DFT results

* interstitial H in amorphous Ga-Zn-O with an Ga/Zn atomic ratio of 5/1, mean across sites: DD-PBE0 (remark: a learned potential made the glass; not checked against measurements) position of the (+1/-1) defect level below the bottom of the conduction band (hydride centres only in the -1 state) 0.26 eV
* O vacancy near the (11-20)-oriented 4H-SiC/SiO$_{2}$ interface, distance from interface 1 into the amorphous SiO$_{2}$: 0.6 Å: TASK (remark: one site in one model; one charge is only metastable; the same calculation in HSE06 missed its lab check) +2/+1 CTL referenced to the 4H-SiC VBM -0.42 eV, +1/0 CTL referenced to the 4H-SiC VBM -0.17 eV
* solid C10H24Cl2GeN6 (SMILES CN(C)C(=[N][Ge]([Cl])([Cl])[N]=C(N(C)C)N(C)C)N(C)C), crystal of discrete molecules packed in P21/c, 4 f.u. in the primitive cell: PBE0-D4//rev-vdW-DF2 (remark: the same calculation in rev-vdW-DF2 missed its lab check on differences between like compounds) magnitude of the static lattice energy (vibrations neglected) 124.0 kJ/mol, sublimation enthalpy at 298 K, estimated as the static lattice energy magnitude minus 2RT 119.0 kJ/mol, D4 term of the sublimation energy excluding zero-point and thermal effects 120.2 kJ/mol
* 4H-SiC (P6$_{3}$mc, no. 186), B-for-Si substitution, 4H polytype, charge -1, C3v symmetry, local vibrational mode: the highest of 3, mostly of atoms other than the defect's B, in a phonon gap: RPBE at r2SCAN's lattice (remark: its lab check passed, but had no case like this) harmonic vibrational frequency 718 cm^-1
* m-HfO$_{2}$, H-Sr pair (H$_\text{i}$–Sr$_\text{Hf}$), overall spin moment 1 μB when the defect charge is -2, 0 μB when it is -3: DD-r2SCAN + one-dimensional multiphonon theory with HSE06 coupling (remark: one charge is never the lowest (negative U); the pair isn't bound at some charges; one vibration describes it poorly; depends on where the coupling is taken; such values missed their lab check badly, and real capture can be far faster) electron trapping cross-section at 300 K, direct multiphonon mechanism, trap charge -2 before capture 4.6e-20 cm²
* wurtzite Al$_{0.67}$Sc$_{0.33}$N(0001) film sandwiched between two Pt(111) electrodes under short-circuit boundary conditions, MFM stack with abrupt interfaces, single-domain FE of 12 cation layers, lower-fraction cation in ordered zigzag chains, FCC platinum strained to the FE lattice: r2SCAN+rVV10 (remark: not checked against measurements) out-of-plane electric field E$_{z}$ inside the film (negative if antiparallel to P) 1.2 MV/cm
* (0001)-oriented AlN with NH$_{2}$ (θ = 0.75) and NH$_{3}$ (θ = 0.25) preadsorbed on separate top Al atoms, plus HF adsorbed at an areal density of 6.0 × 10¹⁴ cm⁻², simulation cell with a 1.00 nm² cross-section parallel to the surface: RPBE//r2SCAN+rVV10 (remark: the polar slab has an unscreened field) vacuum level shift relative to the unmodified surface, referenced to the electrostatic potential deep in the slab 0.19 eV
* bixbyite-structure In$_{2}$O$_{3}$(111) fluorinated to 3.4 F per nm², reaction In* + 3 F* + 2 pyridine(g) → In vacancy + InF3(py)2(g) (py = pyridine) at a top In atom (originally bonded to 3 O and 3 F), simulation cell with a 1.78 nm² cross-section parallel to the surface: HSE06-D3(BJ)//r2SCAN+rVV10 (remark: not checked against measurements) overall reaction energy per removed atom 3.48 eV
* Cu(100) with a terrace Cl coverage of 1.0 nm⁻², etch step *Cu + *Cl → CuCl(g) (the Cu is an adatom, and takes Cl from the terrace), simulation cell with a 1.01 nm² cross-section parallel to the surface: r2SCAN+rVV10 zero-point energy correction to the barrier height -0.01 eV, ZPE(separated products) − ZPE(reactants) -0.03 eV
* SnSe$_{2}$/In$_{2}$S$_{3}$ heterobilayer with polar α-In$_{2}$Se$_{3}$-type In$_{2}$S$_{3}$, SnSe$_{2}$ (1×1) on the four-coordinate face of the polar monolayer (1×1), the latter strained to match and polarized toward the interface: r2SCAN+rVV10 (remark: not checked against measurements) interlayer adhesion energy 15.51 meV/Å^2, distance from the top atomic plane of the lower layer to the bottom atomic plane of the upper layer 3.100 Å, V(top vacuum) − V(bottom vacuum) 1.634 V, interlayer electron transfer (polar layer → SnSe$_{2}$) 0.76 ×10¹² cm⁻²
* amorphous oxide with a metal composition of In:Ga:Zn = 2:3:1, Ga atom (bonded to 4 O; 3.32 Å from the defect) at interstitial H (charge +1; as a hydroxyl; nearest metals In at 2.7 Å, In at 2.8 Å, In at 2.9 Å, In at 2.9 Å and In at 3.0 Å): DFT (r2SCAN) (remark: such values missed their lab check; a learned potential made the glass) ⁷¹Ga quadrupolar coupling constant C_Q 11.7 MHz, quadrupole asymmetry parameter η 0.30
* 1T-HfS$_{2}$, As at an interstitial site: hybrid DFT (HSE06) (remark: the guest may have taken a host atom's site) closest arsenic–sulfur distance, charge state +3 2.29 Å
* zinc-blende InP (F-43m), vacancy of In, net spin 2 μB at charge -1 and 1 μB at charge -2: DD-r2SCAN (remark: the same atoms are lower as another defect; the spin is unsure) (-/2-) defect level above the top of the valence band 0.72 eV, (-/2-) defect level below the bottom of the conduction band 0.76 eV
* scission of surface-bound SiClCH2CHCH2 into surface-bound CH2CHCH2 and SiCl on the Co/Si termination of CoSi(100): rev-vdW-DF2 (remark: not checked against measurements) reaction energy at infinite separation of the adsorbed species 0.29 eV
* zinc blende Ga0.75Sc0.25N with B on 2.08% of the cation sites, stress-free, one quasi-random Ga35Sc12BN48 cell: r2SCAN+rVV10 average QTAIM atomic charge of Ga 1.62 e, average QTAIM atomic charge of Sc 1.88 e, average QTAIM atomic charge of B 2.19 e, average QTAIM atomic charge of N -1.70 e
* gaseous GaCl(NMe2)2, name: chlorobis(dimethylamido)gallium: ωB97M-V//ωB97X-D3(BJ) N 2p character of the vertically ionized orbital 77 %, H 1s character of the vertically ionized orbital 18 %, √⟨r²⟩ of the orbital emptied upon vertical ionization 2.3 Å
* the gas-phase dissociative electron attachment e⁻ + CrO2H2 → Cr(O)H2 + O⁻: ωB97M-V//ωB97X-D3(BJ) (remark: not checked against measurements; unsure, as CCSD(T) disagrees; the double hybrid and the other functionals disagree) reaction threshold energy from thermochemistry at 0 K 2.96 eV
* the gas-phase oxidative addition Ir(acac)(CO)2 + HCl → IrH(acac)Cl(CO)2, acac: acetylacetonate: transition-state theory with Eckart tunneling on PBE0-D3(BJ)//ωB97X-D3(BJ) (remark: the same calculation in ωB97M-V missed its lab check on rates; may be far slower at low pressure) log10(k$_{∞}$/cm³ molecule⁻¹ s⁻¹) at 100 °C -23.1, log10(k$_{∞}$/cm³ molecule⁻¹ s⁻¹) at 200 °C -21.0, log10(k$_{∞}$/cm³ molecule⁻¹ s⁻¹) at 300 °C -19.6, log10(k$_{∞}$/cm³ molecule⁻¹ s⁻¹) at 400 °C -18.6
* N loss from HCN* to give CH* and N* on N-terminated ε-TaN(10-11): harmonic transition-state theory on RPBE//rev-vdW-DF2 (remark: the barrier may be too low, as DFT didn't follow the whole path) 200 °C forward rate constant, log10(k/s⁻¹) -7.8, 300 °C forward rate constant, log10(k/s⁻¹) -4.1, 400 °C forward rate constant, log10(k/s⁻¹) -1.5, log10 k$_{b}$ (s⁻¹ per site, unit coverages) at 300 °C -10.5, common logarithm of the reaction probability per molecule striking the surface from the gas at 300 °C -0.5
* NbBr* on Si-terminated NbSi$_{2}$(10-12): r2SCAN+rVV10//rev-vdW-DF2 (remark: the same calculation in rev-vdW-DF2 missed its lab check) formation energy, ΔE$_{form}$, using solid Nb, HBr gas and H$_{2}$ gas as references -2.27 eV
* m-HfO$_{2}$ (-111) slab in vacuum (P21/c, 6 cation layers), no surface passivation, In incorporated on Hf sites of the uppermost cation layer, 2 per 44 Å² cell along with 1 oxygen vacancy: r2SCAN on r2SCAN+rVV10 geometries (remark: the same calculation in r2SCAN+rVV10 missed its lab check) segregation energy from the film's middle (negative if favorable) -0.966 eV per In
* splitting of CH$_{2}$C(CH)OH* into co-products CH$_{2}$COH* and CH* on the (111) face of iridium: optB88-vdW//rev-vdW-DF2 (remark: not checked against measurements) reaction energy at infinite separation of the adsorbed species -0.47 eV
* adsorbate-free Si(100) with buckled Si-Si dimers in a p(2×2) arrangement, surface Si atom (bonded to 4 Si; 1.5 Å below the surface's top heavy atom; one of 8 alike): PBEsol ΔSCF on r2SCAN+rVV10 geometries Si 2p3/2 core-electron binding energy (CEBE) relative to vacuum after calibration to a single measured line 104.37 eV, Si 2p3/2 chemical shift referenced to the substrate's own Si 2p3/2 line 0.03 eV
* oxidation of the Ge-H bond in the SiGe cluster model Ge(SiH$_{3}$)$_{2}$F-H by aqueous peracetic acid, with 3 extra explicit solvent waters and 1 molar etchant, an alternative (concerted oxidation) to the lowest-lying pathway found: r2SCAN-D4/SMD//B3LYP-D4 (remark: this method missed its lab check; ωB97M-V's barriers for Ge and SiGe are far above those from measured etch rates) free energy of activation ΔG$_{act}$ (25 °C, max. rise from reactants or any prior minimum) 64.3 kJ/mol